compound  symmetry  theory  remark  magnetic moment [μB per atom]
Cs6Ge2O7  P21/c  r²SCAN  -  0.0
Nb2Au3  I4/mmm  r²SCAN  -  0.0
NaTbSe2  I4_1/amd  rev-vdW-DF2  4f moments left out  0.0
Ti8Nb2CrSb5  I422  PBEsol  -  0.0